Simulation summary

compound; system; functional; remark; result
otherwise clean silicon(111)-2×2 with adatoms; reaction H* + H* → H2(g) (recombinative desorption) at an adatom and the nearest rest atom (Ge-H and Ge-H), lateral cell area of 1.54 nm²; transition-state theory on rev-vdW-DF2//r2SCAN+rVV10; "r2SCAN+rVV10 missed its lab check on barriers; its electronic state is in doubt"; "log10 of the rate constant of crossing the barrier in s⁻¹ (400 °C) 0.7; log10 of the rate constant of crossing the barrier in s⁻¹ (600 °C) 3.7; log10 of the rate constant of crossing the barrier in s⁻¹ (800 °C) 5.6; log10 of the rate constant of crossing the barrier in s⁻¹ (1000 °C) 6.8"
H/Si(110) surface, H-covered everywhere but the reaction site; reaction AsH3(g) → AsH2* + H* (dissociative adsorption) at two bonded surface atoms (bare Si and bare Si), lateral cell area of 1.25 nm²; transition-state theory on HSE06-D3(BJ)//r2SCAN+rVV10 with a CCSD(T) cluster correction; r2SCAN+rVV10 missed its lab check on barriers; "log10 of the rate constant of crossing the barrier in s⁻¹ (from the adsorbed state, 800 °C) 10.4; log10 of the rate constant of crossing the barrier in s⁻¹ (from the adsorbed state, 1000 °C) 10.9"
α-cristobalite SiO2(101) surface with a single-silanol density of 4.9 nm⁻²; "reaction O-Zr(C5H5)(NMe2)2* → O-Zr(C5H5)(NMeCH2)* + HNMe2 (hydrogen transfer between ligands; following O-H* + ZrCp(NMe2)3 → O-Zr(C5H5)(NMe2)2* + HNMe2; the grafted Zr is bonded to one O of the surface), lateral cell area of 1.63 nm²"; transition-state theory on HSE06-D3(BJ)//r2SCAN+rVV10; not checked against measurements; "log10 of the rate constant of crossing the barrier in s⁻¹ (100 °C) -5.3; log10 of the rate constant of crossing the barrier in s⁻¹ (200 °C) -1.4; log10 of the rate constant of crossing the barrier in s⁻¹ (300 °C) 1.2; log10 of the rate constant of crossing the barrier in s⁻¹ (400 °C) 2.9"